Calculated properties

## tetragonal TiLa2MgO6 (P4/mmm, no. 123)
TPSS results
remark: doubtful
electron effective mass: 0.63 m_e

## cubic GeTe (F-43m, no. 216)
optB88-vdW results
remark: doubtful: the gap is so narrow that the bands may be crossed or inverted
theoretical minimum direct band gap: 0.981 eV

## trigonal GaBPAs (P3m1, no. 156)
PET-MAD-S 1.6 (machine-learned potential) results
formation energy per atom: -0.06 eV/atom

## Mo2CoNiSi8 (P2/m)
LDA results
theoretical electronic band gap: 0.00 eV

## SrCaCu2O4 (P4/mmm), -0.5% biaxial strain in the (001) plane
PBE results
theoretical electronic band gap: 0.00 eV

## cubic Co2W (Fd-3m, no. 227)
r2SCAN results
remark: doubtful
formation energy per atom: 0.08 eV/atom

## rhombohedral ordered MgS0.25Se0.75 (R3m, no. 160)
PW91 results
theoretical electronic band gap: 2.63 eV

## MoSSe, 2D sheet
PET-OMAD-S (machine-learned potential) results
remark: without LO-TO splitting
maximum zone-center phonon frequency (no LO-TO splitting): 394 cm^-1

## orthorhombic Ti2ScKO6 (Pmm2, no. 25)
PBEsol results
unit-cell parameter a: 3.423 Å
length of lattice vector b: 7.475 Å
lattice constant c: 4.808 Å
volumetric mass density: 3.722 g/cc
average nearest-neighbor distance ⟨dNN⟩: 1.947 Å

## hexagonal VSiC2 (P6_3mc, no. 186)
PET-OMat-S (machine-learned potential) results
elastic constant C44: 52.38 GPa
Voigt-Reuss-Hill Poisson ratio ν_VRH: 0.310
vL (polycrystal): 8.897 km/s
S-wave velocity of the polycrystalline material: 4.666 km/s
θD^el: 697.0 K

## hexagonal La2O2S, under biaxial strain of +2.4% in the (10-10) plane, other dimensions fixed
PBE results
hole effective mass (harmonic mean over directions): 1.460 m_e
ΔE vs. the undeformed cell: 15.58 meV/atom
⟨σ∥⟩ (tension positive): 4.854 GPa

## β-Ge3N4 (P6_3/m, no. 176), uniaxial [0001] strain of +0.8%
GLLB-SC results
theoretical electronic band gap: 3.24 eV